First-principles data

1. Ba2FeO6Ta in P4/mmm, transition: Néel: r2SCAN fit to orders mean-field Néel temperature T_N from energy mapping 843 K, Curie–Weiss temperature ΘCW from exchange parameters fitted to magnetic orderings -787 K, magnon bandwidth from energy mapping 95 meV, magnon speed from a fit to the energies of magnetic configurations 39.5 km s⁻¹